DFT results

Ag3Al (Pmmn), (100) surface, 6.9 Å film by LDA (remark: doubtful: it includes the strain energy of another functional's geometry) → γ_surf 1.32 J/m^2
orthorhombic GeSi2O6 (C222) by PBEsol → atomic volume 14.7 Å³ per atom